| crystal | space group | system | functional | remark | result |
|---|---|---|---|---|---|
| SiO2 on Si3N4 | - | Si atom (bonded to 4 O at 1.59 to 1.63 Å; 4.9 Å into the amorphous SiO2 from the interface) in a stack | r2SCAN ΔSCF on HSE06 geometries | atoms' shifts narrowly missed their lab check; one small model of the interface; the frozen core made Si's shifts 12% too large in test molecules; includes this model's interface dipole | Si 2p XPS peak shift towards higher binding energy from the average position inside the amorphous Si$_{3}$N$_{4}$ 1.56 eV |
| single Mo atom on freestanding graphene containing a C monovacancy at 4% biaxial tension | - | - | rev-vdW-DF2 on r2SCAN+rVV10 geometries | the same calculation in r2SCAN+rVV10 missed its lab check | adsorption energy at the most stable site, relative to the isolated atom (positive = bound) 8.63 eV; penetration transition-state energy vs. free atom -5.83 eV; energy at the most stable site relative to an adatom on the pristine sheet -8.07 eV; saddle-point energy for permeation through the sheet, relative to an adatom on the pristine sheet -5.28 eV |
| Mo$_{3}$Si (trimolybdenum silicide) | Pm$\bar{3}$n | (110) surface, outer planes as cut: Mo2/Mo2/Mo2/Si2 at depths of 0.0/0.9/1.7/2.6 Å | optB88-vdW//rev-vdW-DF2 | not checked against measurements | surface formation energy (at mid-range chemical potentials) 3.41 J m⁻² |
| Si(110) surface with all other sites capped by H | - | band of the Si-H stretch of SiH bonded to three Si (2 modes per cell) at the reacting site before the step Cl* + H* → HCl(g) (at two bonded surface atoms (Ge-Cl and Ge-H)), 1.3 nm² cell | r2SCAN+rVV10 | not checked against measurements; this method's intensities are noisy on Si and Ge, and weak ones by twofold or more | integrated IR absorption intensity per cell, polarised along the surface normal 13 km/mol |
| second intermediate in the aqueous oxidation of the Ge-Si bond of Ge(SiH3)(OH)2-SiH3 (a cluster model of SiGe) by HO2⁻ | - | no further explicit waters, etchant at 1 mol/L, multistep oxidation; at this point: with the bond broken and nothing in its place | ωB97M-V/SMD//B3LYP-D4 | - | IAO-derived charge of the germanium center 0.37 e; IAO partial charge of the leaving silicon atom 1.02 e |
| a-TiO$_{2}$ (4.1 OH/nm²) | - | reaction [C2H3O2]* + Hf(NMe2)4 → NMe2* + [C2H3O2]Hf(NMe2)3* (Hf(NMe2)4 = tetrakis(dimethylamido)hafnium) at a full inhibitor layer of acetic acid (bound by AcOH + OH* → C2H3O2* + H2O; 4.1 per nm²), 1.46 nm² cell, gas at 10 Pa | transition-state theory on r2SCAN+rVV10 | not checked against measurements; a higher saddle may lie on the way; an unconfirmed saddle; in the adsorbed product the ligand only bridges to the surface; one patch of a glass that a learned potential made; the product can fall back, so it assumes a further step that takes 1 s; with estimated vibrations | log₁₀ of the net reaction rate per surface site (s⁻¹) at 150 °C, side reactions ignored -10.5; log₁₀ of the net reaction rate per surface site (s⁻¹) at 250 °C, side reactions ignored -12.0; log₁₀ of the net reaction rate per surface site (s⁻¹) at 350 °C, side reactions ignored -13.0 |
| Mn at the Σ11 (113)[1$\bar{1}$0] STGB in bcc Mo | - | substituting for Mo 1.5 Å from the boundary plane, one solute atom per 0.99 nm² | r2SCAN | this method missed its lab check | segregation energy ΔE$_{seg}$ from a bulk Mo substitutional site (negative if bound) -0.28 eV |
| Al(111)/wz-Al$_{0.67}$Sc$_{0.33}$N(0001)/Al(111) heterostructure under short-circuit conditions | - | 10 cation planes thick, ordered alloy with zigzag chains of the rarer cation, fcc Al strained to fit the film, abrupt single-domain model, planes counted from the interface that the polarization points away from | r2SCAN+rVV10 | not checked against measurements; an electrode reconstructed | layer-resolved out-of-plane cation–anion polar shift (cation layer 7) 0.51 Å; layer-resolved out-of-plane cation–anion polar shift (cation layer 8) 0.50 Å; layer-resolved out-of-plane cation–anion polar shift (cation layer 9) 0.50 Å; layer-resolved out-of-plane cation–anion polar shift (cation layer 10) 0.55 Å |
| bare W(110) | - | reaction Hf(OtBu)4 → C16H35HfO4* + H* (by C-H scission; Hf(OtBu)4 = tetrakis(tert-butoxo)hafnium) at a full inhibitor layer of butanethiol (bound by BuSH → C4H9* + S* + ½ H2; 2.7 per nm²), less one molecule per cell,, 1.48 nm² cell | rev-vdW-DF2//r2SCAN+rVV10 | not checked against measurements | E$_{TS}$ relative to the separated reactants -0.19 eV; reaction barrier from the adsorbed state 0.84 eV; inhibitor-induced shift in transition-state energy (inhibited minus uninhibited surface, each at its best site) 2.04 eV; reaction energy from the separated reactants to the adsorbed products -1.26 eV |
| isolated neutral Be–Na atom pair | - | lowest electronic state found, positive if the Na end is positive | scalar-relativistic r2SCAN | - | dipole moment at a separation of 0.25 Å -0.83 D; dipole moment at a separation of 0.3 Å -0.70 D; dipole moment at a separation of 0.35 Å -1.38 D; dipole moment at a separation of 0.4 Å -2.06 D; dipole moment at a separation of 0.45 Å -2.10 D; dipole moment at a separation of 0.5 Å -2.06 D |
| a-InGaZnO (In:Ga:Zn = 10:1:1) | - | In atom (bonded to 5 O; 3.61 Å from the defect) at an O vacancy holding one H (charge +1; as H on metal; the missing O was bonded to 3 In; nearest metals In at 2.0 Å, In at 2.3 Å, In at 2.4 Å, In at 3.1 Å and In at 3.6 Å) | r2SCAN | such values missed their lab check, which had only other elements; a learned potential made the glass | ¹¹⁵In NQCC (C_Q) -131 MHz; electric field gradient asymmetry parameter 0.48 |
| amorphous Si$_{3}$N$_{4}$ surface with 4.3 NH$_{2}$ nm⁻² and 4.3 NH nm⁻² | - | reaction N-H* + Ru(tmm)(CO)3 → N-Ru(CO)3(tmm·H)* (Ru(tmm)(CO)3 = tricarbonyl(trimethylenemethane)ruthenium) at a full inhibitor layer of HCOOH (bound by HCOOH + NH2* → CHO2* + NH3; 4.3 per nm²), 1.16 nm² cell | optB88-vdW//r2SCAN+rVV10 | not checked against measurements; its edge-sharing tetrahedra may be unusually reactive; one patch of a glass that a learned potential made; the slab has a lower form | reaction energy from the separated reactants to the adsorbed products -0.37 eV |
| *Ti(N(CH$_{3}$)$_{2}$)2Cl$_{2}$ + *Al(CH$_{3}$)$_{2}$ → *Ti(N(CH$_{3}$)$_{2}$)2Cl + *Al(CH$_{3}$)$_{2}$Cl on Al$_{3}$Ti(110) (Al-terminated) | - | - | harmonic transition-state theory on rev-vdW-DF2 | this method missed its lab check on barriers; an adsorbate has partly split; further bonds break past the saddle | log10 of the reverse rate constant in s⁻¹ at 300 °C, per site at unit coverages 6.8 |
| O vacancy near the interface in Hf$_{0.5}$Zr$_{0.5}$O$_{2}$/SiO$_{2}$/Si(001) | - | 2.2 Å into the amorphous SiO2 from interface 1, the upper (001) face of Si against SiO2, at a site bonded to 2 Si | HSE06 | one site in one model; one charge is only metastable; not converged with the cell's size; this method missed its lab check | Fermi energy relative to the Si VBM at which charge states +2 and +1 are equally stable -0.96 eV; trap level depth E$_{c}$ − E$_{t}$ for the +2/+1 transition, relative to E$_{c}$ of silicon 2.08 eV; trap energy E$_{T}$ − E$_{V}$ for the +2/+1 transition, with respect to the a-SiO$_{2}$ valence band 2.84 eV; (+2/+1) charge transition level below the CBM of amorphous SiO$_{2}$ 4.63 eV; trap energy E$_{T}$ − E$_{V}$ for the +2/+1 transition, with respect to the a-Hf$_{0.5}$Zr$_{0.5}$O$_{2}$ valence band 2.15 eV; (+2/+1) charge transition level below the CBM of amorphous Hf$_{0.5}$Zr$_{0.5}$O$_{2}$ 3.16 eV |
| CH$_{3}$C(C)CHC(C)CH$_{2}$ on Ru(0001) with 3.9 preadsorbed O atoms per nm² | - | 1.02 nm² cell | r2SCAN+rVV10//rev-vdW-DF2 | the same calculation in rev-vdW-DF2 missed its lab check on clean surfaces | ΔE$_{form}$ (ref. CH$_{4}$(g) and H$_{2}$(g)) 6.99 eV; ΔE$_{ads}$ relative to the clean surface (positive = weaker adsorption) 1.04 eV |
| vacuum-separated HfO$_{2}$ (001) slab containing 5 cation planes and constructed from the tetragonal structure (space group P42/nmc) | - | indexed on a 3.6 × 3.6 × 5.2 Å cell, bare | HSE06 on r2SCAN+rVV10 geometries | this method missed its lab check; it may have no barrier to the lower form; only metastable; the k-mesh can miss a band edge | E$_{vac}$ − E$_{VBM}$(bulk) averaged over both surfaces 9.02 eV |